vdW-DF-cx predicts that a neutral Sn-on-Cd antisite in Cd2SnO4 (space group Pbam) (28-atom cell, from the pure elements) (remark: doubtful: it includes the strain energy of another functional's geometry) has a defect formation energy of 0.29 eV.